Computed values

A random alloy of BP₀.₆₃₁As₀.₃₆₉ in F4̄3m was studied in DFT-r2SCAN, where its volume per atom equals 12.4 Å³/atom. Within DFT-r2SCAN, Be₂SnGeAs₄ in I4̄ is found to have a volume per atom of 21.0 Å³/atom. Within DFT-r2SCAN, a random alloy of Mg1.857Mn0.143Si in Fm-3m is found to have a volume per atom of 20.9 Å³/atom. Within DFT-r2SCAN, Sc5O7 in C2/m is found to have a volume per atom of 10.9 Å³/atom. Within r2SCAN+U, a random alloy of LaV0.375Y0.625O3 in Pnma is found to have a volume per atom of 14.1 Å³/atom. Pa₃Rh₃Sb₄ in I4̄3d was studied in DFT-r2SCAN, where its volume per atom equals 22.2 Å³/atom. A random alloy of Ta₀.₇₅Zr₂.₂₅AlC₂ in P6₃/mmc was studied in DFT-r2SCAN, where its volume per atom equals 15.2 Å³/atom. Ag₃InAl₂Se₆ in I4̄ was studied in r2SCAN+rVV10, where its volume per atom equals 25.4 Å³/atom.